First-principles data

TbTiVN4 [Pna21] was studied in r2SCAN, where its volume per atom equals 13 Å³/atom.
Within r2SCAN, BiGaO3 [Cm] is found to have a theoretical density of 8.33 g/cm3, an energy relative to competing phases of 28 meV/atom and a cohesive energy per atom of 4.40 eV per atom.
Within r2SCAN, SrCO$_3$ [C2/c] is found to have an enthalpy of formation of -2.2 eV per atom. Experiment gives SrCO3 (Pnma) a formation enthalpy of -290.9 kcal/mol (298 K).
Within r2SCAN+rVV10, AgAsSe3 [P21/c] is found to have an enthalpy of formation of -0.1 eV per atom.